Calculated properties

When Bi on Si's site next to Te on Si's site in diamond cubic Si (space group Fd-3m) (charge 0, spin 1/2, about C3v symmetry) is calculated with HSE06 (remark: probably depends on the cell's size), the spin population summed over all Bi atoms is 0.01 electrons, the spin population summed over all Si atoms is 0.96 electrons and the spin population summed over all Te atoms is 0.03 electrons.

We ran PBEsol on HSE06 geometries on B on N's site next to O on N's site in h-BN (space group P63/mmc) (at the measured lattice, charge 0, spin 1/2, about C1 symmetry, nucleus: B with 2 N at 1.44 to 1.46 Å and 1 B at 1.57 Å, 1.57 Å from the atom with the most spin) and found that its isotropic ¹¹B hyperfine coupling constant is -11.4 MHz, its b(¹¹B) (A∥ = a + 2b) is 4.47 MHz, its ¹¹B nuclear quadrupole coupling eQV_zz/h is 4.22 MHz and its net unpaired spin inside the atomic Voronoi polyhedron is 0.080 electrons.

We ran r2SCAN+rVV10 on the ligand transfer F* + Al(C2H5)3 → C2H5* + AlF(C2H5)2, which hands C2H5 to a top Zr atom (originally bonded to 5 F and 3 O) on surface-fluorinated monoclinic ZrO2(-111) (F coverage: 18.0 atoms/nm²) (surface unit cell of 1.33 nm²) (remark: this method missed its lab check on barriers; a higher saddle may lie on the way; a lower path may exist; the starting site has a lower form; the surface is metastable, as it has a lower form) and found that its activation energy from the adsorbed state is 0.39 eV, its transition-state energy vs. reactants at infinite separation is -0.57 eV and its transition-state energy relative to the adsorbed products is 0.88 eV.

We ran rev-vdW-DF2 on r2SCAN+rVV10 geometries on one He atom in amorphous GeSe (at one cell's bottleneck, centred 1.94 Å from the nearest atom of the undisturbed glass, closest contact He to Ge 2.47 Å) (remark: not checked against measurements; a learned potential made the glass) and found that its energy barrier for permeation from the gas phase to the highest saddle point on the most favourable path through the glass is 0.68 eV and its diffusion activation energy ED (maximum along the most favourable pathway through the glass, measured from the most stable site) is 0.45 eV.

When one Si atom on free-standing graphene with a four-atom hole (one C and its three neighbours) is calculated with rev-vdW-DF2 on r2SCAN+rVV10 geometries (remark: r2SCAN+rVV10 missed the one such barrier measured; bonds of the sheet break open; partly strain, at r2SCAN+rVV10's lattice constant), the ΔE from the free atom to the saddle point for through-sheet diffusion is -3.01 eV and the penetration TS energy referenced to an adatom on the defect-free sheet is -2.32 eV.

When Ru_i migration in zircon-type ZrSiO4 (path: the lowest for long-range travel, charge +1) is calculated with HSE06 (remark: a change of spin could lower the barrier; a rival form or path lies close; the supercell may bias an open shell's anisotropy; not checked against measurements), the ΔP_min, lowest principal value of the transition-state elastic dipole tensor less the orientational average of the ground-state one (P > 0 for expansion) is -2.2 eV, the intermediate principal value of the saddle-point elastic dipole tensor relative to the orientation-averaged ground state (positive = expansive) is 4.1 eV and the highest principal value of the activation elastic dipole tensor (saddle point minus orientation-averaged ground state, positive for expansion) is 5.3 eV.

When Hg_Ti in antiferrodistortive TiSrO3 (charge -1, spin 1/2, about C1 symmetry, nucleus: Hg with 6 O at 2.09 to 2.26 Å, part of the defect and with the most spin) is calculated with PBEsol on HSE06 geometries (remark: this charge is never the stable one; some of the distortion may be the host's own; the isotropic part lacks core polarization), the isotropic ¹⁹⁹Hg hyperfine coupling a is -637 MHz and the anisotropic ¹⁹⁹Hg hyperfine constant b (A∥ = a + 2b) is -147 MHz.

We ran LAK ΔSCF on r2SCAN geometries on an In atom (neighbours O at 2.13, 2.16, 2.17 and 2.28 Å; H at 1.75 Å; nearest metal Ga at 3.16 Å; 1.75 Å from the defect) at two interstitial H from a split H2 (charge 0; as one H on metal and a hydroxyl; the metals nearest to either H are In at 1.7 Å, Zn at 2.5 Å, Ga at 2.6 Å, In at 2.6 Å and Ga at 3.0 Å) in amorphous In-Ga-Zn-O (In:Ga:Zn = 2:1:1) (remark: not checked against measurements; a learned potential made the glass; the structure isn't a minimum in HSE06) and found that its ΔEB(In 3d) with respect to the pristine-film In average is -0.16 eV.

We ran RPBE on Pt diffusion along the (10-11)[1-210] symmetric tilt grain boundary in hcp Ru (remark: the same calculation in r2SCAN missed its lab check) and found that its sum of migration energy along [1-210] and any defect formation energy is 3.50 eV, its sum of migration energy along [10-1-2] and any defect formation energy is 4.05 eV, its activation energy in the easiest direction minus the bulk value is -1.18 eV and its activation enthalpy of s·δ·Dgb relative to volume diffusion, lowest-energy direction is -1.24 eV.

When Br on N's site in GaAl7N8 (space group Cm) (an ordered alloy, on the 4b site with 3 Al + 1 Ga neighbours at a mean 1.90 Å) is calculated with DD-RSH-CAM (remark: a charge may not be stable), the lowest charge state that is stable is -1 e.

We ran HSE06 (relaxed in HSE06) on H at an interstitial site in amorphous In-Hf oxide (In:Hf = 5:1 at. ratio) (sample-averaged) (remark: a learned potential made the glass; not checked against measurements; the RPA puts such levels lower in energy) and found that its level depth EC − ε(+1/-1) with each charge at its own most stable site (charge -1 limited to the hydride form) is -0.93 eV.

When the reaction Pt(CH3)3(Cp)* → Pt(CH3)2(Cp)* + CH3* on Si-terminated PtSi(011) (axes b < a < c) precovered with 15.8 Si per nm² (1.58 nm² cell) is calculated with optB88-vdW//rev-vdW-DF2 (remark: the same calculation in rev-vdW-DF2 missed its lab check on clean surfaces' barriers; the surface itself rearranges; the search may have missed a lower arrangement of the layer; it binds differently on the clean surface), the change in transition-state energy from the clean surface, with both energies relative to the gas is 0.63 eV.

When the homogeneous gas reaction HfF4 + SiF2 → Hf(SiF3)F3 (bond insertion) is calculated with r2SCAN-D4//ωB97X-D3(BJ) (remark: the same calculation in ωB97M-V missed its lab check on transition metals' reaction enthalpies; a species has a lower isomer), the ΔH of reaction at 298 K is -70.1 kJ mol⁻¹.

We ran PBE0-D3(BJ)//ωB97X-D3(BJ) on the product complex of the gas-phase protolysis YCp3 + HCl → YCp2Cl + CpH (total electron spin 0) (remark: not checked against measurements) and found that its relative enthalpy at 298 K (vs. separated reactants) is -106.5 kJ mol⁻¹.

We ran r2SCAN on an O atom (bonded to 3 In and 1 Zn; 3.13 Å from the defect) at interstitial H (charge -1; as H on metal; nearest metals In at 1.8 Å, Zn at 2.2 Å, In at 2.8 Å, In at 3.2 Å and In at 3.2 Å) in amorphous In-Ga-Zn-O (In:Ga:Zn = 10:1:1) (remark: not checked against measurements; a learned potential made the glass; usually not the lowest form at this charge; includes a lasting rearrangement of the glass; without the cell's charged background, about 0.2 eV higher per unit of positive charge; with the core hole its sign may differ) and found that its initial-state ΔBE(O 1s) vs. the O mean in the defect-free film is 0.29 eV and its initial-state O 1s core-level binding energy shift relative to the same atom in the defect-free structure is -0.13 eV.

We ran r2SCAN on a nearest-neighbor B_Al–Be_Al pair in wurtzite AlN (space group P6_3mc) (minimum-energy configuration at every charge state) (remark: not checked against measurements) and found that its ΔV_rel (q = -1, EF = EV) is -13.7 Å³, its V_rel (q = -1, EF = CBM) is -20.5 Å³, its linear strain dependence of the formation energy under in-plane biaxial tension on (001), defect charge -1, Fermi level pinned at the valence band edge is 166 meV/%, its strain sensitivity of the defect formation energy under [100] uniaxial tensile stress, signed minimum over orientations (q = -1, Fermi level at VBM) is 51 meV/% and its max. dE_f/dε over orientations (uniaxial stress ∥ [100], tensile ε > 0, q = -1, EF = E_VBM) is 69 meV/%.

We ran r2SCAN+rVV10 on Ba-Nb co-doped m-ZrO2 (P21/c), 6.25 cat% Ba and 12.5 cat% Nb (relaxed lattice parameters and positions (zero stress), one Zr26Nb4Ba2O64 SQS, no configurational averaging) (remark: not checked against measurements) and found that its Hill bulk modulus, BH is 131 GPa and its Hill shear modulus, GH is 71 GPa.

We ran r2SCAN+rVV10 on rev-vdW-DF2 geometries on an ordered monolayer of the amine C12H27N (R-NH2 → RNH2*, R = dodecyl) on clean Pd(111) (remark: this kind of calculation missed its lab check; r2SCAN+rVV10's magnetism here may be an artefact) and found that its surface coverage that minimizes the energy per molecule (out of 3.81, 4.36 and 5.09) is 3.81 molecules/nm².

When Cl at the asymmetric 61.9° grain boundary (1 -5 5)/(-7 -1 1) (Σ17) in fluorite CoSi2 (most stable arrangement found, 3.96 solute atoms per nm²) is calculated with RPBE (remark: not checked against measurements; the solute changed the boundary's structure; counted from an added atom in the bulk, though it's lower there on a host's site; a lower structure may exist), the segregation energy from an interstitial site in bulk CoSi2 (negative if bound) (mean per solute atom) is -2.32 eV.

We ran r2SCAN on HSE06 geometries on a nearest-neighbor C_O–C_O pair in ordered Hf0.5Zr0.5O2 (space group Pc) (polar orthorhombic phase, Hf and Zr in alternate (001) planes, charge +1, spin 1/2, on the O site with 2 Hf and 2 Zr at a mean 2.19 Å and the O site with 2 Hf and 2 Zr at a mean 2.19 Å, about C1 symmetry, nucleus: Zr with 6 O at 1.97 to 2.43 Å and 2 C at 2.28 to 2.32 Å, 2.28 Å from the atom with the most spin) (remark: not checked against measurements; this charge is never the stable one) and found that its quadrupole interaction constant eQV_zz/h for zirconium-91 is 69.2 MHz.

When a nearest-neighbor C_O–Hf_Al pair in α-Al2O3 (space group R-3c) (charge 0, spin 1/2, about C1 symmetry, nucleus: O with 4 Al at 1.86 to 1.97 Å, 2.63 Å from the atom with the most spin) is calculated with PBEsol on HSE06 geometries, the ¹⁷O isotropic hyperfine coupling constant is -21.1 MHz, the axial component of the ¹⁷O hyperfine tensor, (A∥ − A_iso)/2 is -5.90 MHz, the ¹⁷O quadrupole coupling constant is 2.03 MHz and the net unpaired spin inside the atomic Voronoi polyhedron is 0.039 electrons.

We ran one-shot HSE06 on r2SCAN+rVV10 orbitals and geometries on an m-ZrO2 (-111) slab in vacuum (P21/c, 6 cation layers) (2×1 lateral cell (89 Å²), no adsorbates, 2 substitutional Al at Zr sites and 1 V_O, dopants in the subsurface cation layer) (remark: not checked against measurements) and found that its solution energy relative to corundum and monoclinic ZrO2 is 1.355 eV per Al.

We ran HSE06 on a nearest-neighbor Hf_Ge–Si_Ge pair in alpha-quartz GeO2 (charge +1, spin 1/2, about C1 symmetry, nucleus: Si with 4 O at 1.59 to 1.69 Å, part of the defect, 1.69 Å from the atom with the most spin) (remark: HSE06, which gave the structure, may spread the hole too far; the isotropic part lacks core polarization) and found that its ²⁹Si a_iso is 29.9 MHz and its A_dip(²⁹Si) (A∥ = A_iso + 2A_dip) is 0.85 MHz.

When an O atom (bonded to 1 Ga and 2 Zn; to 1 Ga and 3 Zn without the defect; 3.01 Å from the defect) at an O vacancy (charge +2; the missing O was bonded to 2 Ga and 1 Zn; nearest metals Zn at 2.3 Å, Ga at 2.9 Å, Ga at 2.9 Å, Zn at 3.0 Å and Zn at 3.2 Å) in non-crystalline Ga-Zn oxide of metal composition Ga:Zn = 1:5 is calculated with r2SCAN (remark: not checked against measurements; a learned potential made the glass; includes a lasting rearrangement of the glass; without the cell's charged background, about 0.2 eV higher per unit of positive charge; with the core hole its sign may differ), the initial-state ΔBE(O 1s) vs. the O mean in the defect-free film is -0.16 eV and the initial-state O 1s core-level binding energy shift relative to the same atom in the defect-free structure is -0.76 eV.

We ran HSE06 ΔSCF on HSE06+D3(BJ) geometries on an S atom (bonded to 3 Mo at 2.38 to 2.39 Å; 3.1 Å from the defect's centre; 1.6 Å into the monolayer MoS2 from the interface) at S on O's site (charge 0; 1.0 Å into the amorphous Al2O3 from the interface) in a stack of Al2O3 (amorphous) on MoS2 (monolayer) (remark: atoms' shifts narrowly missed their lab check; one small model of the interface) and found that its ΔEB(S 2p) relative to the mean defect-free monolayer MoS2 line is -0.05 eV.

When Os_Ti in rutile TiO2 (space group P4_2/mnm) (charge 0, spin 1, about D2h symmetry, nucleus: O with 3 Ti at 1.90 to 1.99 Å, 5.39 Å from the atom with the most spin, mean of 4 alike) is calculated with DD-PBE0 on HSE06 geometries (remark: the sign means little, as η is near 1), the ¹⁷O quadrupole coupling constant is 1.46 MHz.

When the reactant complex of the gas-phase protolysis PtF5I + HI → PtF4I2 + HF (triplet) is calculated with ωB97X-D3(BJ), the platinum–fluorine distance for the bond that the reaction cleaves is 2.00 Å, the Pt-F MBO (bond broken on reaction) is 0.44, the hydrogen–iodine distance for the bond that the reaction cleaves is 1.62 Å, the H-I MBO (bond broken on reaction) is 0.96, the separation of the platinum and iodine atoms between which the reaction forms a bond is 3.45 Å and the Pt–I Mayer BO (bond made in the reaction) is 0.00.

We ran ωB97M-V//ωB97X-D3(BJ) on the vapor-phase ligand metathesis of ZrF4 with SiCl4 giving ZrClF3 and SiCl3F and found that its Eckart tunneling correction factor for the highest transition state at 100 °C is 1, its Eckart tunneling correction factor for the highest transition state at 200 °C is 1, its Eckart tunneling correction factor for the highest transition state at 300 °C is 1 and its Eckart tunneling correction factor for the highest transition state at 400 °C is 1.

When the intermediate in the aqueous cleavage of the Si-O bond of Si(OH)2F-OSi(OH)3 (a cluster model of SiO2) by HF2⁻ (2 further explicit waters, etchant at 1 mol/L, associative path; at this point: adduct) is calculated with ωB97M-V/SMD//B3LYP-D4, the bond order (Wiberg) of the Si–O linkage to the departing fragment is 0.66, the intrinsic atomic orbital partial charge on the central silicon atom is 1.96 e and the IAO charge q(O) of the leaving atom is -1.03 e.

When a freestanding 1.87 nm (110) film of OsSi (space group Pm-3m) (9-atomic-layer film with current flowing along [001] at 300 K) is calculated with PBEsol + non-self-consistent spin-orbit coupling on rescaled r2SCAN geometries (remark: not checked against measurements), the G_ball/W is 14.3 G₀/nm, the ballistic electrical conductance divided by cross-section area is 0.592 ×10¹⁵ S/m², the ballistic conductance per unit area normalised by its bulk value is 1.67 and the electrical conductivity normalized to the bulk value for the same constant relaxation time is 1.01.

When Sn_3 on ML 1T-PtSe2 (lowest-energy geometry found, no chemical reaction with the support) is calculated with r2SCAN+rVV10 (remark: this method missed its lab check), the energy per atom to break the cluster up completely into isolated adatoms on the surface is 0.87 eV, the energy to remove one atom from the cluster as an isolated adatom is 1.54 eV and the Eb/n relative to isolated gas-phase atoms (positive = bound) is 2.50 eV.

When a Zn atom (bonded to 5 O at 1.96 to 2.15 Å) in non-crystalline In-Zn oxide of metal composition In:Zn = 5:1 (no defects, quench #6) is calculated with LAK on r2SCAN geometries (remark: such values missed their lab check; a learned potential made the glass; the sign means little, as η is near 1), the C_Q (e²qQ/h) of ⁶⁷Zn is 10.4 MHz.